| Formula | Case | Functional | Remark | Result |
|---|---|---|---|---|
| α-cristobalite SiO2(101) with 4.9 single silanols per nm² | band of the Si-O stretch of OH bonded to Si (mixed with the motion of the slab's own bonds; the higher in wavenumber of 2 such; one mode per cell) at the reacting site after the step O-H* + Mo(NtBu)2(NMe2)2 → O-Mo(NtBu)2(NMe2)* + HNMe2, 1.6 nm² cell | r2SCAN+rVV10 | the product may have lower forms | mean length of the stretching bonds 1.617 Å; Cartesian force constant between the bond's two atoms (along the bond) 27.0 eV/Å²; share of the named motion in the band 72 % |
| 180°-twisted MoSe₂-on-WSe₂ bilayer with eclipsed cations and staggered anions (AbA CbC) | stacking written from the bottom layer up, anion sites capitalized, lattice mismatch fully accommodated by strain | HSE06 on r2SCAN+rVV10 geometries | not checked against measurements | theoretical band gap 1.7 eV |